At the r²SCAN level, the Al_Cu + B_i defect complex in cubic copper (Cu) (Fm-3m) (supercell, N_sites = 108) shows a d(Al–B) in the lowest-energy structure found of 4.06 Å.